DFT results

Calculations on AgAlSe2 (P3m1) (-1.5% uniaxial strain along [1-100]) with PBE0 yield a min. optical phonon freq. at Γ (imag. as negative) of 36.92 1/cm. With r2SCAN meta-GGA, we obtain for Ca4AsP11 (P1) (-1% biaxial strain in the (100) plane) a min. optical phonon freq. at Γ (imag. as negative) of 64.17 1/cm, a mean electronic dielectric constant ε∞ of 9.386 and a static refractive index n(0) averaged over directions of 3.064. Calculations on NiSnGe (F-43m) with DFT (PBEsol) yield a min. optical phonon freq. at Γ (imag. as negative) of 156.2 1/cm, an electron-phonon coupling constant λ of 0.364 and an electron MFP at 300 K of 9.859 nm. Calculations on RbKTe (P4/nmm) with SevenNet-0 (machine-learned potential) yield a min. optical phonon freq. at Γ (imag. as negative) of 39.55 1/cm. Calculations on LaCu2Ga3 (P6/mmm) with r2SCAN meta-GGA yield a min. optical phonon freq. at Γ (imag. as negative) of 88.01 1/cm. With r2SCAN meta-GGA, we obtain for BeCd3Se2Te2 (Pmm2) (on the lattice of BeMg3Se2Te2) a min. optical phonon freq. at Γ (imag. as negative) of 21.55 1/cm. Calculations on PdCu2 (C2/m) with EAM (force field) yield a min. optical phonon freq. at Γ (imag. as negative) of 103.6 1/cm. Calculations on K2HfNbO6 (Fm-3m) with DFT (PBEsol) yield a min. optical phonon freq. at Γ (imag. as negative) of 145.1 1/cm. With rigid-ion Morse (force field), we obtain for Li2O (Fm-3m) (+4.5% uniaxial strain along [001]) a min. optical phonon freq. at Γ (imag. as negative) of 457.2 1/cm. Calculations on ZrMn2 (I4/mmm) with r2SCAN meta-GGA yield a min. optical phonon freq. at Γ (imag. as negative) of 144.0 1/cm. With PET-OMat-S (machine-learned potential), we obtain for MgZn4S3Te2 (I-4m2) a min. optical phonon freq. at Γ (imag. as negative) of 28.87 1/cm, an isotropic average of the lattice thermal conductivity tensor at 300 K of 5.398 W m-1 K-1, an in-plane (⊥ c) lattice thermal conductivity at 300 K of 6.722 W m-1 K-1 and a lattice thermal conductivity (κxx + κyy + κzz)/3 at 300 K with one isotope per element of 5.515 W m-1 K-1. Calculations on Mg2CdTeO6 (R3) with SevenNet-l3i5+D3(BJ) (machine-learned potential) yield a min. optical phonon freq. at Γ (imag. as negative) of 105.1 1/cm. With WC, we obtain for Sr2AuAl (R3m) a min. optical phonon freq. at Γ (imag. as negative) of 78.14 1/cm. Calculations on Cd2SnO4 (cadmium stannate) (C2/m) with DFT (PBEsol) yield a min. optical phonon freq. at Γ (imag. as negative) of 72.86 1/cm. With PET-OMat-S (machine-learned potential), we obtain for Al3CoNi2 (P4/mmm) a min. optical phonon freq. at Γ (imag. as negative) of 143.9 1/cm. With DFT (PBEsol), we obtain for Ga3AlB3N7 (R3m) (at 12 GPa) a min. optical phonon freq. at Γ (imag. as negative) of 80.08 1/cm, an isotropic average of the lattice thermal conductivity tensor at 300 K of 26.60 W m-1 K-1, an in-plane (⊥ c) lattice thermal conductivity at 300 K of 26.28 W m-1 K-1, a phonon thermal conductivity along the c-axis at 300 K of 27.23 W m-1 K-1 and a lattice thermal conductivity (κxx + κyy + κzz)/3 at 300 K with one isotope per element of 27.27 W m-1 K-1. Calculations on LaYCN2O2 (P3m1) (at 5 GPa) with r2SCAN meta-GGA yield a min. optical phonon freq. at Γ (imag. as negative) of 102.8 1/cm. Calculations on RbAgS (P63/mmc) with DFT (PBEsol) yield a min. optical phonon freq. at Γ (imag. as negative) of 49.98 1/cm. Calculations on HfPtS4 (P-3m1) (+2% biaxial strain in the (0001) plane, other dimensions held) with DFT-LDA yield a min. optical phonon freq. at Γ (imag. as negative) of 28.77 1/cm. With PET-OMat-S (machine-learned potential), we obtain for HfTaSi (Ima2) a min. optical phonon freq. at Γ (imag. as negative) of 101.9 1/cm. Calculations on Ni2CuAl3 (Cmmm) (at 10 GPa) with PET-OMat-S (machine-learned potential) yield a min. optical phonon freq. at Γ (imag. as negative) of 86.86 1/cm. With DFT (PBEsol), we obtain for SiGe9 (I-4m2) (-1.6% uniaxial strain along [110]) a min. optical phonon freq. at Γ (imag. as negative) of 60.74 1/cm. Calculations on TiLi2 (P6/mmm) with DFT (PBEsol) yield a min. optical phonon freq. at Γ (imag. as negative) of 105.2 1/cm. With HSE06 hybrid DFT, we obtain for L12 Pt3Sn (Pm-3m) a min. optical phonon freq. at Γ (imag. as negative) of 94.71 1/cm.